Calculated properties

formula	space group	case	method	result
RuBe4Si	F-43m	temperature: 300	Boltzmann equation in PET-MAD, on a structure that the potential relaxed and DFT didn't	avg. phonon linewidth/frequency (300 K, BTE, ML potential) 0.93 %; coherence (tunnelling) conductivity normalised to total κL at 300 K (BTE, MLIP force constants) 2.14 %; MLIP-BTE ratio of four-phonon to total scattering for heat-conducting modes at T = 300 K 4.5 %; phonon mean-free-path at a normalised accumulated thermal conductivity of 0.5 at 300 K (Peierls–Boltzmann equation, ML interatomic potential) 31.4 nm
CsSrBiO3	P213	temperature: 300	Boltzmann equation in PET-MAD, on a structure that the potential relaxed and DFT didn't	avg. phonon linewidth/frequency (300 K, BTE, ML potential) 10.13 %
KVO3	Pbcm	temperature: 300	Boltzmann equation in PET-MAD, on a structure that the potential relaxed and DFT didn't	avg. phonon linewidth/frequency (300 K, BTE, ML potential) 8.69 %